zinc-blende InP (F-43m), Ga on P's site, charge -2, atom: P with 4 In at 2.53 to 2.60 Å, 4.2 Å from the defect by HSE06 ΔSCF on r2SCAN geometries (remark: such values missed their lab check, which had only other elements; one k-point can split like atoms by about 0.3 eV) => core-level P 2p binding-energy shift (relative to the perfect crystal) -0.59 eV
GaP (gallium phosphide), O-on-P substitution (OP), charge +1, atom: P with 4 Ga at 2.30 to 2.39 Å, 4.2 Å from the defect by PBEsol ΔSCF on r2SCAN geometries (remark: such values missed their lab check, which had only other elements) => core-level P 2p binding-energy shift (relative to the perfect crystal) 0.42 eV
β-silicon nitride (P63/m), pair made of a P-on-Si substitution and a Si vacancy (PSi–VSi), charge -3, atom: P with 4 N at 1.50 to 1.72 Å, part of the defect by r2SCAN ΔSCF (remark: such values missed their lab check, which had only other elements) => core-level P 2p binding-energy shift (relative to P on Si's site at charge +1) -2.91 eV, initial-state part of the P 2p shift (relative to P on Si's site at charge +1) -2.90 eV, final-state (screening) part of the P 2p shift (relative to P on Si's site at charge +1) -0.01 eV
low quartz (silica), pair made of a Ge-on-Si substitution and a P-on-Si substitution (GeSi–PSi), charge +1, atom: P with 4 O at 1.53 to 1.54 Å, part of the defect by r2SCAN ΔSCF (remark: such values missed their lab check, which had only other elements) => core-level P 2p binding-energy shift (relative to P on Si's site at charge +1) -0.16 eV, initial-state part of the P 2p shift (relative to P on Si's site at charge +1) -0.11 eV, final-state (screening) part of the P 2p shift (relative to P on Si's site at charge +1) -0.05 eV
4H-silicon carbide, pair made of a N-on-C substitution and a P-on-Si substitution (NC–PSi), 4H polytype, charge 0, on the C site with 4 Si at 1.88 to 1.90 Å and the Si site with 4 C at 1.88 to 1.89 Å, atom: P with 3 C at 1.80 to 1.81 Å and 3 Si at 2.50 to 2.52 Å, part of the defect by PBEsol ΔSCF on r2SCAN geometries (remark: such values missed their lab check, which had only other elements) => core-level P 2p binding-energy shift (relative to P on Si's site at charge +1) -2.00 eV